Q: What does RPBE give for rutile RuO2 (001) (thickness t = 4.6 Å)?
A: The DOS within ~0.2 eV of EF is 0.655 states/eV per atom.

Q: What does DFT (PBE) give for L12 Fe3Ni (111) (thickness t = 8.0 Å)?
A: The DOS within ~0.2 eV of EF is 1.218 states/eV per atom, the near-EF spin polarization is -25.26 % and the max. atomic spin moment ms is 2.625 Bohr magnetons.

Q: What does DFT (PBE) give for fluorite-type NiSi2 (111) (thickness t = 15.6 Å)?
A: The DOS within ~0.2 eV of EF is 0.321 states/eV per atom.

Task: estimate the DFT (PBEsol) result for hexagonal Ti2Sn (11-20) (P63/mmc, no. 194) (thickness t = 7.0 Å).
Answer: DOS within ~0.2 eV of EF 1.322 states/eV per atom